Computed values

Crystal  Symmetry  System  Functional  Remark  Result
AgCuHgGeS4  No. 82  Zn incorporated on the Cu sublattice (Zn_Cu), 1-in-4 replacement  SG4  -  computed ε(lowest unoccupied) − ε(highest occupied) 0.000 eV
CsZn4P2As  P4/mmm  neutral P vacancy, 32-atom cell  r2SCAN  -  computed ε(lowest unoccupied) − ε(highest occupied) 0.000 eV
Sc3AlN4  No. 10  neutral vacancy on the N sublattice (V_N) (site 5 of 6), 32 atoms/cell  PBEsol  -  computed ε(lowest unoccupied) − ε(highest occupied) 0.000 eV
hexagonal GaTe  P63/mmc  -  rev-vdW-DF2  -  computed ε(lowest unoccupied) − ε(highest occupied) 0.180 eV
In3AlAsSb3  No. 38  S incorporated on the As sublattice (S_As), 1-in-4 replacement  WC  -  computed ε(lowest unoccupied) − ε(highest occupied) 0.000 eV
VP2O7  No. 1  Cl incorporated on the O sublattice (Cl_O) (site 2 of 4), 1-in-28 replacement  r2SCAN  -  computed ε(lowest unoccupied) − ε(highest occupied) 0.601 eV
Al4GeSiO10  Amm2  N substituting for O (site 4 of 6), 1 in 30  r2SCAN  -  computed ε(lowest unoccupied) − ε(highest occupied) 2.033 eV
CsScS2  R3m  P substituting for S (site 2 of 2), 1 in 14  RS-DDH  -  computed ε(lowest unoccupied) − ε(highest occupied) 1.342 eV; total spin moment per cell 1 μ_B; maximum spin magnetic moment on a single atom 0.300 μ_B
ilmenite-type calcium stannate  -  Mo incorporated on the Sn sublattice (Mo_Sn), 1-in-6 replacement  HSE06  doubtful: the run may have ended in a false, metastable or unconverged electronic or spin state  computed ε(lowest unoccupied) − ε(highest occupied) 0.370 eV
Cd4Zn3S5Te2  No. 160  neutral Cu at an interstitial site (Cu_i), 42 atoms/cell  HSE06  -  computed ε(lowest unoccupied) − ε(highest occupied) 0.000 eV
potassium indium tungstate  No. 164  neutral vacancy on the O sublattice (V_O) (1-fold site), 36 atoms/cell  HSE06  -  computed ε(lowest unoccupied) − ε(highest occupied) 3.210 eV
WMo3Se5Te3  No. 6  neutral vacancy on the Mo sublattice (V_Mo) (site 2 of 3), 24 atoms/cell  vdW-DF-cx  -  computed ε(lowest unoccupied) − ε(highest occupied) 0.000 eV
Sn2GeSi11  No. 8  -  r2SCAN+rVV10  -  computed ε(lowest unoccupied) − ε(highest occupied) 0.147 eV
silver indium selenide  No. 166  Sr incorporated on the In sublattice (Sr_In), 1-in-7 replacement  optB88-vdW  -  computed ε(lowest unoccupied) − ε(highest occupied) 0.000 eV
SrClBr  Pm  neutral Sr vacancy (next to 4 Br and 3 Cl), 24-atom cell  RS-DDH  -  computed ε(lowest unoccupied) − ε(highest occupied) 4.130 eV
Cd4S3Se  No. 6  neutral Cd self-interstitial (Cd_i), 32 atoms/cell  optB88-vdW  -  computed ε(lowest unoccupied) − ε(highest occupied) 0.527 eV
beta-molybdenum disilicide  No. 180  As incorporated on the Mo sublattice (As_Mo), 1-in-9 replacement  r2SCAN  -  computed ε(lowest unoccupied) − ε(highest occupied) 0.000 eV
Mo2N3  No. 8  neutral C at an interstitial site (C_i), 30 atoms/cell  r2SCAN+D3(BJ)-ATM  -  computed ε(lowest unoccupied) − ε(highest occupied) 0.000 eV
cooperite (platinum(II) sulfide)  -  C incorporated on the S sublattice (C_S), 1-in-16 replacement  SG4  -  computed ε(lowest unoccupied) − ε(highest occupied) 0.000 eV
AsP  No. 11  -  HSE06+D3(BJ)  -  computed ε(lowest unoccupied) − ε(highest occupied) 0.167 eV
LiNiSO4F  No. 2  -  PBEsol  doubtful: two programs disagree under PBEsol  computed ε(lowest unoccupied) − ε(highest occupied) 1.226 eV
PtBr2I2  No. 65  Cl incorporated on the I sublattice (Cl_I), 1-in-10 replacement  LDA  -  computed ε(lowest unoccupied) − ε(highest occupied) 0.179 eV
Cs3FeBr5  No. 140  Bi incorporated on the Fe sublattice (Bi_Fe), 1-in-4 replacement  HSE06  -  computed ε(lowest unoccupied) − ε(highest occupied) 1.730 eV; total spin moment per cell 13 μ_B; maximum spin magnetic moment on a single atom 3.628 μ_B
Rb3NiF7  No. 127  neutral Rb self-interstitial (Rb_i), 44 atoms/cell  HSE12s  -  computed ε(lowest unoccupied) − ε(highest occupied) 1.253 eV; total spin moment per cell 1 μ_B; maximum spin magnetic moment on a single atom 0.857 μ_B
Ba2Sr7  P-31m  -  SG4  -  computed ε(lowest unoccupied) − ε(highest occupied) 0.000 eV
Mn2CoAl  F-43m  In substituting for Al, 1 in 8  PBEsol  doubtful  computed ε(lowest unoccupied) − ε(highest occupied) 0.000 eV
CaV2O5  No. 59  Mn incorporated on the vanadium sublattice (Mn_V), 1-in-8 replacement  HSE06  -  computed ε(lowest unoccupied) − ε(highest occupied) 2.244 eV; total spin moment per cell 2 μ_B; maximum spin magnetic moment on a single atom 2.500 μ_B
MgVO3  No. 63  Zn incorporated on the vanadium sublattice (Zn_V), x_Zn = 8.33%  HSE06  -  computed ε(lowest unoccupied) − ε(highest occupied) 1.683 eV; total spin moment per cell 9 μ_B; maximum spin magnetic moment on a single atom 0.796 μ_B
Sc2Zn2O5  No. 164  neutral vacancy on the Zn sublattice (V_Zn), 36 atoms/cell  DD-RSH-CAM  doubtful: the k-mesh, or the interpolation on it, may be too coarse  computed ε(lowest unoccupied) − ε(highest occupied) 0.965 eV
Sr3Cu2Zn2Sb4  P-3m1  Li substituting for Zn, 1 in 6  r2SCAN+D3(BJ)-ATM  -  computed ε(lowest unoccupied) − ε(highest occupied) 0.000 eV
Cu2ZnGeTe4  I-4  S substituting for Te, 1 in 16  HSE12s  -  computed ε(lowest unoccupied) − ε(highest occupied) 0.653 eV
ZrSnS2Te2  No. 8  neutral Sn self-interstitial (Sn_i), 24 atoms/cell  r2SCAN  -  computed ε(lowest unoccupied) − ε(highest occupied) 0.000 eV